First-principles data

Q: What does MS-B86bl give for PdPt$_9$Al$_6$ [Pm] (distant dopant pair)?
A: The D(E) averaged from about 0.4 eV below to about 0.4 eV above E$_F$ is 0.290 states/eV per atom.

Q: What does HSE06 give for Ca-site Ti (TiCa) in Ca$_3$Bi$_2$Sb [P6$_3$/mcm] (doped with 16.7% titanium) (remark: doubtful: a missing or small moment may come from starting with too little spin, or none)?
A: The M$_{tot}$ per cell is 0.000 μ_B and the highest spin magnetic moment among all atomic sites is 0.000 μ_B.

Task: estimate the MS-PBEl result for an atomically thin sheet of Sn$_3$CuO$_4$ [Amm2] (layer number N = 1).
Answer: D(E) averaged from about 0.2 eV below to about 0.2 eV above E$_F$ 0.092 states/eV per atom

Task: estimate the SevenNet-0 (machine-learned potential) result for Pb-site Ga (GaPb) in PbB$_2$ZrO$_6$ [R$\bar{3}$] (substitution level 1/7).
Answer: energy of substitution 1.34 eV

Task: estimate the BLYP result for YScGe$_2$ [Pmc2$_1$].
Answer: D(E) averaged from about 0.2 eV below to about 0.2 eV above E$_F$ 0.508 states/eV per atom

Q: What does HSE06+D3 give for an atomically thin sheet of InRhBr$_6$ [C2] (layer number N = 1)?
A: The ionisation energy is 7.65 eV.

Task: estimate the r²SCAN result for Y$_2$Co$_2$In [P4/mbm] (remark: doubtful: it relaxed to a cell whose proportions differ from the given one's by over 8%).
Answer: v$_t$ (polycrystal) 2.373 km/s and Debye temperature from elastic wave velocities 287.2 K

Q: What does SevenNet-0 (machine-learned potential) give for the Hf$_2$CN$_4$ (10$\bar{1}$1) surface [P$\bar{3}$m1] (5.7 Å thick layer)?
A: The E$_{surf}$ is 0.78 J/m2.